formula & space group & system & theory & Bader charge on Te at the site closest to the fault plane [e] & nearest-neighbor distance of Te on the site nearest the fault plane [angstrom] & QTAIM charge of Te at a site remote from the fault [e] & distance between Te and its closest neighboring atom, far from the fault [angstrom] & relaxation volume at a bulk-like site far from the fault plane [Å3] \\
\hline
copper (Cu) & Fm-3m, no. 225 & Te_Cu at the (111) CTB & r²SCAN & -0.15 & 2.619 & -0.15 & 2.619 & 13.5 \\